tetragonal Hf1 O4 Ti1 (space group P4̄m2, no. 115) by PBEsol → V/N 10.2 Å³ per atom
monoclinic Cu4 O6 Pb1 Sr1 (space group C2/m, no. 12), -3% uniaxial strain along [100] by r²SCAN → unit-cell parameter a 7.606 angstrom, unit cell dimension b 7.175 angstrom, unit-cell edge length c 6.174 angstrom, crystal density 6.685 g/cm³, mean distance to the closest neighbouring atom 2.026 angstrom, shortest Sr–neighbor distance in the first coordination shell 2.614 angstrom
orthorhombic Hf1 P1 Rh1 (space group Pnma, no. 62), -1.5% biaxial strain in the (001) plane by r²SCAN → unit-cell parameter a 6.355 angstrom, unit cell dimension b 3.711 angstrom, unit-cell edge length c 7.465 angstrom, crystal density 11.78 g/cm³, mean distance to the closest neighbouring atom 2.487 angstrom, shortest Rh–neighbor distance in the first coordination shell 2.411 angstrom
LaYMgAl (space group P4mm) by r²SCAN-L (remark: doubtful: the cell isn't fully relaxed) → DOS within ~0.2 eV of E_F 0.722 states/eV per atom, mean Fermi speed 2.414 10⁵ m/s
HfFe2In (space group P4/mmm), on the lattice of TiFe2In by r²SCAN (remark: doubtful: it relaxed to a cell whose proportions differ from the given one's by over 8%) → total magnetic moment per atom 0.91 μ_B/atom
trigonal C7 Ge8 Sn1 (space group P3m1, no. 156) by PET-MAD-S 1.6 (machine-learned potential) (remark: doubtful: it includes the strain energy of another functional's geometry) → ΔH_f 0.78 eV/atom
hexagonal Co4 Fe3 Pd1 (space group P6̄m2, no. 187) by OFR2 → ΔH_f 0.11 eV/atom
Cd3Zn5Te8 (space group R3m), at 6 GPa by PET-OMAD-S+D3(BJ) (machine-learned potential) → V/N 26.5 Å³ per atom